Compound & Symmetry & Method & Result \\
\hline
ordered Ba$_{0.5}$Ca$_{0.5}$Pd & R$\bar{3}$m & DFT (r2SCAN) & states at the Fermi level 0.23 per eV per atom \\
Lu$_{4}$(Te$_{4}$O$_{10}$)(SO$_{4}$)$_{4}$ & P$\bar{1}$ & DFT (r2SCAN) & bulk modulus 31 GPa \\